DFT results

With DFT-r2SCAN, we obtain for a Ga atom (bonded to 4 O; 2.53 Å from the defect) at an O vacancy (charge +2; the missing O was bonded to 2 Ga; nearest metals Ga at 2.5 Å, Ga at 2.9 Å, Ga at 3.2 Å, Ga at 3.4 Å and Ga at 3.6 Å) in Ga2O3 in the amorphous state (remark: such values missed their lab check; a learned potential made the glass; includes a lasting rearrangement of the glass) a quadrupole coupling C_Q of ⁷¹Ga of 12.6 MHz and a field-gradient asymmetry η of 0.85. With HISS, we obtain for the point defect As_Zr in monoclinic zirconia [P21/c] (total magnetization (μB): 1 for q = 0, 0 for q = -1) (remark: one charge is never the lowest (negative U); the host also self-traps holes; such values missed their lab check) an emission width at 0 K (hole capture at charge -1) of 0.48 eV. Calculations on AlN:Be,Si (4.17 and 4.17 cat%, respectively), layered hexagonal structure with the layers fixed flat (fully relaxed, single Al44Be2Si2N48 SQS) with DFT (LDA) (remark: not checked against measurements) yield an energy relative to the wurtzite phase of 202.8 meV per formula unit. With r2SCAN + Landauer transport, we obtain for a symmetric Σ7 (321)[-111] tilt grain boundary in RuAl (CsCl structure) decorated with W on Al sites (1.0 at/nm² of solute) (remark: this method missed its lab check on pure metals' clean boundaries; the solute hardly binds there; the solute's site lies off the boundary plane; may not be converged) a specific resistance added to the clean boundary's of 0.25 fΩ m², a specific resistance of 1.37 fΩ m², a mean electron reflection probability of 65.2 % and a Landauer conductance per area of 0.4752 ×10¹⁵ S/m². With DD-PBE0 on HSE06 geometries, we obtain for the point defect Nb_Al in alpha-alumina [R-3c] (charge 0, spin 1, about C3 symmetry, nucleus: Nb with 6 O at 2.04 to 2.13 Å, part of the defect and with the most spin) (remark: transition-metal guests' couplings missed their lab check; much of the isotropic part may be the PAW potential's error; the PAW potential put a test molecule's isotropic part far off; the orbital term is left out, and may be large) an isotropic ⁹³Nb hyperfine coupling a of -281 MHz. With DFT-PBEsol, we obtain for zinc-blende-type ZnO alloyed with Mn at a cation fraction of 8.33% (fully relaxed, single Zn44Mn4O48 SQS) (remark: not checked against measurements) a lattice constant a of 4.559 Å. Calculations on the recoil ejection of Hf from the surface of S-for-O substituted monoclinic HfO2(-111) at 0.8 atoms/nm², from an initially bare slab (outward kick perpendicular to the surface on the Hf atom (5 Hf-O plus 1 Hf-S surface bonds, 1.13 Å below the top atom), 1.31 nm² supercell at 0 K) with DFT-r2SCAN yield a mean length of its Hf-O bonds to the surface (before the kick) of 2.10 Å, a length of its Hf-S bond to the surface (before the kick) of 2.65 Å, a Bader charge of the kicked Hf (before the kick) of 2.54 e, a mean Bader charge of the O bonded to it (before the kick) of -1.29 e and a mean Bader charge of the S bonded to it (before the kick) of -1.20 e. Calculations on the ligand transfer F* + Ti(NMe2)4 → NMe2* + TiF(NMe2)3, which hands NMe2 to a top Li atom (originally bonded to 5 F) on LiF(100) (1.18 nm² surface cell) with HSE06-D3(BJ)//r2SCAN+rVV10 (remark: r2SCAN+rVV10 missed its lab check on barriers; a higher saddle may lie on the way; a lower path may exist; crowded by its periodic images; the saddle may be that of another motion) yield an activation barrier (from the adsorbed state) of 1.98 eV, a transition-state energy (relative to the separated reactants) of 1.03 eV and a reverse barrier (from an intermediate) of 0.06 eV. Calculations on an isolated slab with 6 metal-atom layers built from bulk P21/c Hf0.5Zr0.5O2 in the (001) orientation (2×1 cell with Hf and Zr in alternating planes, unpassivated surfaces, 2 Nd replacing Hf and 1 O vacancy per 53-Å² cell, dopants centrally placed) with r2SCAN on r2SCAN+rVV10 geometries (remark: not checked against measurements; its sign can depend on which middle layer the dopants took) yield a change on doping in the vacuum-level step (face with the higher vacuum level before doping minus face with the lower vacuum level before doping) of -0.28 eV. Calculations on the reaction NMe2* → NMe* + CH3* (ligand's decomposition on a metal; following HNMe2 → NMe2* + H) on bare Pt(111) (1.07 nm² cell) with rev-vdW-DF2//r2SCAN+rVV10 (remark: not checked against measurements; its electronic state is in doubt) yield an activation barrier (from the start of the path) of 1.72 eV and a reverse barrier of 1.76 eV. Calculations on a surface As atom (bonded to H and 3 In; 0.4 Å below the adsorbate-free surface's top heavy atom) beside the adsorbed product of the step MeOH → OMe* + H* (MeOH dissociates at a bond to H) on clean InAs(110) (0.64 nm⁻² coverage) with HSE06 ΔSCF on r2SCAN+rVV10 geometries (remark: its lab check passed, but had no case like this; its calibration, in a metal, may not carry over; the product may have lower forms) yield a core-level As 3d5/2 binding energy (from the vacuum level of the adsorbate-free surface, calibrated to one measured line) of 46.01 eV. With r2SCAN + a Boltzmann size-effect model, we obtain for Lu2Ni2Al intermetallic [Immm] (J ∥ [100] on (011), single crystal, Fuchs-Sondheimer-type diffuse surfaces with p = 0) (remark: not checked against measurements; its bulk resistivity comes from a calculation that missed its lab check) a square-wire resistivity at 295 K (5 nm wide) of 19.5 μΩ cm, a square-wire resistivity at 295 K (10 nm wide) of 15.0 μΩ cm and a square-wire resistivity at 295 K (20 nm wide) of 12.7 μΩ cm.